near-interface B_C defect in SiO2/4H-SiC(11-20), depth 2.2 Å in 4H-SiC, interface 1
functional: HISS
remark: one site in one model; a metastable level in HSE06; includes a wider rearrangement of the stack; the same calculation in HSE06 missed its lab check
(+1/0) charge transition level above the VBM of 4H-SiC: 1.39 eV
(0/-1) charge transition level above the VBM of 4H-SiC: 1.40 eV